Calculated properties

- TiCu3Cs2F12 (space group #14): r2SCAN net magnetic moment 0.00 μB per atom
- Zn2Ca3Sr4 (space group #12): r2SCAN net magnetic moment 0.07 μB per atom